First-principles data

With a collision-limit estimate on PBE0-D3(BJ), we obtain for the gas-phase reaction [Al(iBu)3]2 → 2 Al(iBu)3 (remark: not checked against measurements) a log10 of an upper bound on the high-pressure rate constant in s⁻¹ (200 °C) of 12.2. Calculations on HCl on H-terminated Si(111), all top-layer Si dangling bonds capped by H (0.87 intact molecules per nm²) with r2SCAN+rVV10 yield a net Bader charge on the adsorbate of -0.02 e and a vacuum level shift on adsorption of 0.30 eV.